DFT results

Q: What does LDA give for C5H5ClIAs (P21/m) (remark: doubtful: it includes the strain energy of another functional's geometry)?
A: The formation energy is 0.06 eV/atom.

Q: What does vdW-DF3-opt1 give for NaCu2VTe4 (P-42m) (remark: doubtful: it includes the strain energy of another functional's geometry)?
A: The formation energy is -0.23 eV/atom.

Task: estimate the r2SCAN+rVV10 result for CsInBiH (P3m1).
Answer: formation energy -0.36 eV/atom

Q: What does r²SCAN give for Mn7Al2O6 (#12)?
A: The formation energy is -1.40 eV/atom.

Q: What does MS1 give for Hf2ZrTiN4 (Pmmm)?
A: The formation energy is -1.74 eV/atom.

Task: estimate the PBEsol result for Rh3Ni5 (#65).
Answer: formation energy 0.05 eV/atom

Task: estimate the rVV10 result for C12H16NiO2Te8 (#2).
Answer: formation energy 0.04 eV/atom

Q: What does HSE06 give for Pb2ZnSnTe4 (#160) (remark: doubtful: it includes the strain energy of another functional's geometry)?
A: The formation energy is -0.34 eV/atom.

Q: What does MACE-MPA-0 (machine-learned potential) give for BaZnS2O8 (#147)?
A: The formation energy is -1.98 eV/atom.

Q: What does vdW-DF3-opt2 give for Rb2NaP (#194)?
A: The formation energy is -0.29 eV/atom.

Q: What does r²SCAN give for Ba2HfBiO6 (#148)?
A: The formation energy is -2.83 eV/atom.

Q: What does PET-OMat-S (machine-learned potential) give for YAuSnS3 (#63)?
A: The formation energy is -1.03 eV/atom.

Task: estimate the PBEsol result for HfZr3P4 (#187) (ordered, space group P-6m2, 20% unlike pairs).
Answer: formation energy -1.47 eV/atom

Q: What does r²SCAN give for Sc6Zn5Al (#65)?
A: The formation energy is -0.43 eV/atom.

Task: estimate the optB88-vdW result for UPtAs2 (P4/nmm) (remark: doubtful: it includes the strain energy of another functional's geometry).
Answer: formation energy -0.60 eV/atom

Task: estimate the OFR2 result for V3Mo2 (#166) (remark: doubtful: it includes the strain energy of another functional's geometry).
Answer: formation energy -0.12 eV/atom

Q: What does HSE06 give for HfNbMnFe (#216)?
A: The formation energy is 0.35 eV/atom.

Task: estimate the SevenNet-0 (machine-learned potential) result for ZrNbPt2Pd4 (#123).
Answer: formation energy -0.71 eV/atom

Task: estimate the PET-OMat-S (machine-learned potential) result for Sn4Ge7C5 (Pm).
Answer: formation energy 0.52 eV/atom

Q: What does AM05 give for La2W (#139) (remark: doubtful: it includes the strain energy of another functional's geometry)?
A: The formation energy is 0.60 eV/atom.

Q: What does PBEsol give for TbCu4Au (#216)?
A: The formation energy is -0.33 eV/atom.

Task: estimate the PET-MAD-S 1.6 (machine-learned potential) result for CdSc4Sb4Se (#160).
Answer: formation energy -0.70 eV/atom

Q: What does PBEsol give for La2Ru2GaSi (#99)?
A: The formation energy is -0.64 eV/atom.

Task: estimate the r²SCAN result for SrMgNi2Si2 (P-3m1).
Answer: formation energy -0.51 eV/atom

Task: estimate the PBEsol result for Ti3Ru2Cu (#139) (ordered, space group I4/mmm, 67% unlike pairs).
Answer: formation energy -0.49 eV/atom

Task: estimate the LDA result for TiRuCoAl (#47).
Answer: formation energy -0.72 eV/atom

Task: estimate the LDA result for MnAuNiAl (Pmmm) (remark: not the ground state).
Answer: formation energy -0.19 eV/atom

Q: What does HSE06 give for MgNiZn10 (#44) (remark: doubtful: it includes the strain energy of another functional's geometry)?
A: The formation energy is -0.06 eV/atom.

Task: estimate the SevenNet-0 (machine-learned potential) result for Pd4NiAuSn2 (#47).
Answer: formation energy -0.37 eV/atom

Q: What does r²SCAN give for InSbTe2 (#12)?
A: The formation energy is -0.20 eV/atom.

Q: What does PET-MAD-S 1.6 (machine-learned potential) give for Cs2PbTe2 (#72)?
A: The formation energy is -1.00 eV/atom.

Task: estimate the MACE-MPA-0+D3(BJ) (machine-learned potential) result for Ba2Ca2Hg2AsPBi2 (#8).
Answer: formation energy -0.81 eV/atom